crystal & space group & system & functional & remark & highest Γ-point phonon frequency [cm⁻¹] \\
\hline
Na4Au2PAs & Amm2 & - & DFT-PBEsol & without LO-TO splitting & 328 \\
TiV2S3Se3 & P3m1 & - & rVV10 & without LO-TO splitting & 366 \\
AlGaTe3 & Cc & -2% biaxial strain in the (100) plane & HSE12s & without LO-TO splitting & 352 \\
BaCuAgGeS$_3$Se & P1, triclinic & fixed SrCuAgGeS$_3$Se cell & DFT-HSE06 & without LO-TO splitting & 412 \\
ZrSi4C5 & I-4 & on the lattice of TiSi4C5 & PET-OMAD-S (machine-learned potential) & without LO-TO splitting & 824 \\
CdHfZn & I4mm & - & PET-OMat-S (machine-learned potential) & without LO-TO splitting & 166 \\
Ca$_2$PdAu & Fm$\bar{3}$m, cubic & (110) in-plane biaxial strain of +1% & SOGGA & without LO-TO splitting & 219 \\
CaLaPdAg & F$\bar{4}$3m, cubic & - & MACE-MPA-0 (machine-learned potential) & without LO-TO splitting & 149 \\
MgHfPtZn & F$\bar{4}$3m, cubic & (001) in-plane biaxial strain of +0.75% & DFT-HSE06 & without LO-TO splitting & 273 \\
YZr$_4$O$_9$ & P1, triclinic & at a pressure of 5 GPa & PET-OMat-S (machine-learned potential) & without LO-TO splitting & 611 \\
ScGeSbTe4 & R3m & +3% biaxial strain in the (0001) plane, other dimensions held & r2SCAN+rVV10 & without LO-TO splitting & 227 \\
CsNaHgTe2 & I-4m2 & - & DFT-HSE06 & without LO-TO splitting & 199 \\
Ta4WRe & P4/mmm & - & DFT-r2SCAN & without LO-TO splitting & 201 \\
NaIrTe$_2$ & P6$_3$/mmc, hexagonal & - & DFT-r2SCAN & without LO-TO splitting & 180 \\
PtN2O2 & R-3m & at 1 GPa & r2SCAN+D3(BJ) & without LO-TO splitting & 2422 \\
AlB2-type ScZn$_2$ & - & - & PET-MAD-S 1.6 (machine-learned potential) & without LO-TO splitting & 214 \\
In$_2$Al$_3$N$_5$ & R$\bar{3}$m, rhombohedral & at a pressure of 5 GPa & DFT-r2SCAN & without LO-TO splitting & 766 \\
Hg$_7$Se$_6$Te & R3m, rhombohedral & at a pressure of 1.5 GPa & SevenNet-0+D3(BJ) (machine-learned potential) & without LO-TO splitting & 180 \\
Au$_4$ZnGe$_2$ & P4/mmm, tetragonal & - & PET-OMat-S (machine-learned potential) & without LO-TO splitting & 151 \\
InAl$_4$P$_4$Sb & R3m, rhombohedral & - & DFT-r2SCAN & without LO-TO splitting & 465 \\
Nb$_3$Mo$_4$ & R$\bar{3}$m, rhombohedral & - & DFT-PBEsol & without LO-TO splitting & 250 \\
Cd$_5$S$_4$Se & Cm, monoclinic & under uniaxial strain of +4.5% in the [010] direction, other dimensions fixed & DFT-PBEsol & without LO-TO splitting & 275 \\
HfTi$_2$PtS$_8$ & C2/m, monoclinic & - & DFT-PBEsol & without LO-TO splitting & 346 \\
TiP$_2$O$_6$F$_2$ & P$\bar{3}$, trigonal & - & rVV10 & without LO-TO splitting & 1082 \\